First-principles data

loss of O⁻ from LaOCl on gas-phase electron attachment to leave neutral LaCl; PBE0-D3(BJ)//ωB97X-D3(BJ) (remark: not checked against measurements; a ground state's spin is unsure); thermochemical threshold energy at 0 K 6.10 eV
gas-phase dissociative electron attachment e⁻ + AlMe2(SiH3) → AlMe(SiH3) + CH3⁻; PBE0-D3(BJ)//ωB97X-D3(BJ) (remark: not checked against measurements); thermochemical threshold energy at 0 K 3.37 eV
dipolar dissociation (DD) channel e⁻ + ZrOI → O⁻ + [ZrI]⁺ + e⁻ (gas phase); B2GP-PLYP-D3(BJ)//ωB97X-D3(BJ) (remark: not checked against measurements); thermochemical threshold energy at 0 K 13.00 eV
loss of Cl⁻ from InF2Cl on gas-phase electron attachment to leave neutral InF2; CCSD(T)//ωB97X-D3(BJ) (remark: not checked against measurements); thermochemical threshold energy at 0 K 0.10 eV
the gas-phase ion-pair formation e⁻ + TaF5(OMe2) → TaF4(OMe2)⁺ + F⁻ + e⁻; r²SCAN-D4//ωB97X-D3(BJ) (remark: not checked against measurements); thermochemical threshold energy at 0 K 9.25 eV
gas-phase dissociative electron attachment e⁻ + GeH3(OiPr) → GeH3⁻ + OiPr; ωB97M-V//ωB97X-D3(BJ) (remark: not checked against measurements); thermochemical threshold energy at 0 K 2.07 eV
gas-phase dissociative electron attachment e⁻ + GeMeF → GeMe⁻ + F; B2GP-PLYP-D3(BJ)//ωB97X-D3(BJ) (remark: not checked against measurements); thermochemical threshold energy at 0 K 4.69 eV
gas-phase dissociative ionization e⁻ + CrO2HEt → CrO2H + C2H5⁺ + 2 e⁻; ωB97M-V//ωB97X-D3(BJ) (remark: not checked against measurements; unsure, as CCSD(T) disagrees; the double hybrid and the other functionals disagree); thermochemical threshold energy at 0 K 10.20 eV
the gas-phase dissociative electron attachment e⁻ + InEt2Cl → InEtCl + C2H5⁻; CCSD(T)//ωB97X-D3(BJ) (remark: not checked against measurements); thermochemical threshold energy at 0 K 2.65 eV
gas-phase dissociative ionization e⁻ + Si(NMe2)2(OH) → Si(NMe2)(OH)⁺ + NMe2 + 2 e⁻; ωB97M-V//ωB97X-D3(BJ) (remark: not checked against measurements); thermochemical threshold energy at 0 K 10.02 eV
the gas-phase dissociative ionization e⁻ + CH3Cl → CH3⁺ + Cl + 2 e⁻; PBE0-D3(BJ)//ωB97X-D3(BJ); thermochemical threshold energy at 0 K 13.53 eV
the gas-phase dissociative ionization e⁻ + GeHEt3 → GeHEt2⁺ + C2H5 + 2 e⁻; B2GP-PLYP-D3(BJ)//ωB97X-D3(BJ) (remark: not checked against measurements); thermochemical threshold energy at 0 K 9.73 eV
gas-phase dissociative ionization e⁻ + SiPhF3 → SiPhF2 + F⁺ + 2 e⁻; PBE0-D3(BJ)//ωB97X-D3(BJ) (remark: not checked against measurements); thermochemical threshold energy at 0 K 24.15 eV
gas-phase ion-pair formation e⁻ + InMe2(OSiH3) → InMe2⁺ + SiH3O⁻ + e⁻; r²SCAN-D4//ωB97X-D3(BJ) (remark: not checked against measurements); thermochemical threshold energy at 0 K 6.90 eV
gas-phase reaction e + TiH3 → TiH2 + H⁺ + 2e; r²SCAN-D4//ωB97X-D3(BJ) (remark: not checked against measurements); thermochemical threshold energy at 0 K 16.13 eV
the gas-phase ion-pair formation e⁻ + GeCl3(NMe2) → GeCl2(NMe2)⁺ + Cl⁻ + e⁻; PBE0-D3(BJ)//ωB97X-D3(BJ) (remark: not checked against measurements); thermochemical threshold energy at 0 K 7.58 eV
gas-phase dissociative ionization e⁻ + SiMe2(NHtBu) → SiMe(NHtBu)⁺ + CH3 + 2 e⁻; r²SCAN-D4//ωB97X-D3(BJ) (remark: not checked against measurements); thermochemical threshold energy at 0 K 9.29 eV
dipolar dissociation (DD) channel e⁻ + CFCl3 → Cl⁻ + [CFCl2]⁺ + e⁻ (gas phase); B2GP-PLYP-D3(BJ)//ωB97X-D3(BJ) (remark: not checked against measurements); thermochemical threshold energy at 0 K 7.75 eV
gas-phase dissociative ionization e⁻ + ScH(OMe)2 → ScH(OMe) + OCH3⁺ (rearranged) + 2 e⁻; B2GP-PLYP-D3(BJ)//ωB97X-D3(BJ) (remark: not checked against measurements); thermochemical threshold energy at 0 K 12.33 eV
dissociative ionization of gas-phase AlH2F by electron impact to give AlHF⁺ + H + 2e⁻; CCSD(T)//ωB97X-D3(BJ) (remark: not checked against measurements); thermochemical threshold energy at 0 K 11.31 eV
the gas-phase dissociative electron attachment e⁻ + CI4 → CI3 + I⁻; PBE0-D3(BJ)//ωB97X-D3(BJ) (remark: not checked against measurements); thermochemical threshold energy at 0 K -1.47 eV
gas-phase dissociative ionization e⁻ + Au(CNMe) → Au + CNMe⁺ + 2 e⁻, CNMe: methyl isocyanide; CCSD(T)//ωB97X-D3(BJ) (remark: not checked against measurements); thermochemical threshold energy at 0 K 12.23 eV
gas-phase electron-impact dissociative ionization Mo(CO)2(NH3) + e⁻ → CO⁺ + Mo(CO)(NH3) + 2e⁻; CCSD(T)//ωB97X-D3(BJ) (remark: not checked against measurements; some of this molecule's thresholds have a large triples correction; a ground state's spin is unsure); thermochemical threshold energy at 0 K 15.93 eV
the gas-phase ion-pair formation e⁻ + Mg(NH2)2 → Mg(NH2)⁺ + NH2⁻ + e⁻; B2GP-PLYP-D3(BJ)//ωB97X-D3(BJ) (remark: not checked against measurements); thermochemical threshold energy at 0 K 10.02 eV